SnSiC (Cm, No. 8), in the GeSiC lattice | HSE06 | DOS within ~0.2 eV of E$_{F}$ 0.153 states/eV per atom
Cu3In2AlO6 (C2/m) | TPSSh | computed E$_{gap}$ 1.60 eV
La5LuIn2N2 (I4/mmm) | HISS | computed E$_{gap}$ 0.00 eV
Sn$_{3}$CSi$_{2}$ (Imm2, No. 44) | HISS | DOS within ~0.2 eV of E$_{F}$ 0.208 states/eV per atom
Cs$_{2}$PbCl$_{3}$I (I4mm, No. 107) | HSE06 | computed E$_{gap}$ 3.32 eV
BaCaAg$_{2}$As$_{2}$ (P-3m1, No. 164) | BEEF-vdW | minimum optical phonon frequency ω$_{min}$ at the Γ point (imaginary modes negative) 37.84 cm⁻¹
CoPt2Al4 (R-3m), +1.2% biaxial strain in the (0001) plane | HSE06 | cell volume per atom 14.7 Å^3/atom
Pb$_{3}$S$_{2}$Se (P4/mmm, No. 123) | r2SCAN | average electron effective mass 0.18 m0